DFT results

Q: What does Boltzmann equation in PET-OMat, on a structure that the potential relaxed and DFT didn't give for orthorhombic CsAgNpS3 in Cmcm (temperature: 300) (remark: without scattering by spins)?
A: The lattice thermal conductivity along b at 300 K by the Boltzmann equation in a learned potential is 0.47 W/(m K) and the lattice thermal conductivity along c at 300 K by the Boltzmann equation in a learned potential is 1.78 W/(m K).